Simulation summary

We ran rev-vdW-DF2//r²SCAN+rVV10 on the reaction HCl(g) → HCl(surface, split or whole) on rearranged form of amorphous InGaZnO4 with OH, after adsorbing 5.2 HCl per nm² (1.16 nm² cell) (remark: not checked against measurements; a rebuilt layer, which a real surface needn't reach; one patch of a glass that a learned potential made) and found that its mean reaction energy (from zero up to this coverage) is -1.38 eV and its mean reaction energy (from 3.4 per nm² up to this coverage) is -1.13 eV.

We ran ωB97M-V//ωB97X-D3(BJ) on gaseous PH2(iPr) (name: isopropylphosphine) (remark: not checked against measurements) and found that its adiabatic ionization energy is 8.70 eV.